Calculated properties

formula; case; theory; remark; result
bare W(110); reaction Si(nPr)Cl3 → SiC3H7* + Cl* + Cl* + Cl* (Si(nPr)Cl3 = trichloro(propyl)silane), 1.13 nm² cell, gas at 10 Pa; transition-state theory on optB88-vdW//r²SCAN+rVV10; "r2SCAN+rVV10 missed its lab check on sticking probabilities; a higher saddle may lie on the way; an approximate top, which may be no true saddle; with estimated vibrations"; "log10 of the net rate per site in s⁻¹, ignoring competing reactions (150 °C) 4.2; log10 of the net rate per site in s⁻¹, ignoring competing reactions (250 °C) 3.5; log10 of the net rate per site in s⁻¹, ignoring competing reactions (350 °C) 2.8; log10 of the net rate per site in s⁻¹, ignoring competing reactions (450 °C) 2.3"
single Ni atom on freestanding 1H-WS2 monolayer with an S divacancy formed by removing the top and bottom S atoms of one column; adsorption site, 79-atom periodic sheet; r²SCAN+rVV10; -; "highest filled level relative to the vacuum (on the atom's side) -5.68 eV; lowest empty level relative to the vacuum (on the atom's side) -4.29 eV"
the gas-phase ion-pair formation e⁻ + SeO3 → SeO2⁺ + O⁻ + e⁻; -; ωB97M-V//ωB97X-D3(BJ); "not checked against measurements; unsure, as CCSD(T) disagrees"; thermochemical threshold energy at 0 K 12.03 eV
Zr(NEtMe)4 adsorbed on Mo(110), with half a layer of O in threefold hollows (2×1); coverage 0.55 per nm², intact; vdW-DF2; at best metastable, as a reacted form is lower in r2SCAN+rVV10; shortest bond from adsorbate Zr to surface O 2.36 Å
4H-carborundum; iridium incorporated on the silicon sublattice (Ir(Si)), 4H phase, defect on the Si h site, charge state +1, without free-carrier scattering, orientationally averaged; r²SCAN + T-matrix and Boltzmann transport; "this method missed its lab check on dopants that give free carriers; the defect's scattering is probably a little low; rough, as it's largely extrapolated to long waves"; lattice thermal conductivity at 300 K (1e21 defects/cm³) 38.7 W/(m K)
wurtzite AlN with 16.7% Ca and 16.7% Hf on the cation sublattice; film orientation (0001), +1% biaxial strain, Al32Ca8Hf8N48 simulation cell, one quasi-random structure; r²SCAN+rVV10; this method missed its lab check; electromechanical coupling kt² 14.2 %
AlN in the wurtzite structure; +3% biaxial strain in the (0001) plane of the film; r²SCAN+rVV10; -; "volume per cation site 21.60 Å³; c/a ratio 1.527; mean internal parameter u 0.3902; mean in-plane stress (positive if tensile) 12.9 GPa"
non-crystalline InGaZnO4 formed by cooling at 270 kelvin per picosecond; O atom (bonded to 2 Ga and 1 Zn at 1.88 to 2.09 Å), defect-free, melt-quenched sample 4; r²SCAN with semicore states; "such values missed their lab check; a learned potential made the glass"; quadrupole coupling C_Q of ¹⁷O -3.87 MHz
the gas-phase dissociation Si(CF3)Cl → Si(CF3) + Cl; -; CCSD(T)//ωB97X-D3(BJ); not checked against measurements; bond dissociation energy at 0 K 4.45 eV
amorphous In-Ga-Zn oxide (In:Ga:Zn = 2:2:1); Zn atom (bonded to 4 O at 1.90 to 2.01 Å), defect-free, quenched sample 2; r²SCAN with semicore states; "such values missed their lab check; a learned potential made the glass"; quadrupole coupling C_Q of ⁶⁷Zn 26.1 MHz
Si (elemental silicon); nitrogen interstitial defect (N(i)), charge 0, spin 1/2, about Cs symmetry, nucleus: Si with 1 N at 1.77 Å and 3 Si at 2.33 to 2.46 Å, 3.01 Å from the atom with the most spin; HSE06 hybrid DFT; -; "net spin on the atom (in its Voronoi cell) 0.015 electrons; net s spin on the atom (in its PAW sphere) 0.006 electrons; net p spin on the atom (in its PAW sphere) 0.004 electrons; net d spin on the atom (in its PAW sphere) 0.001 electrons"
CsCl-type NiAl(110) / 4 atomic planes of hcp Ru(0001) / CsCl-type NiAl(110) junction; layers bottom-up, 7:13:7 surface cells, max. strain 1.4%, close-packed directions parallel; LAK + Landauer transport; "the same calculation in r2SCAN missed its lab check on sharp joins of pure metals; an idealized interface"; "specific resistance 1.42 fΩ m²; mean electron reflection probability 59.3 %; Landauer conductance per area 0.4172 ×10¹⁵ S/m²"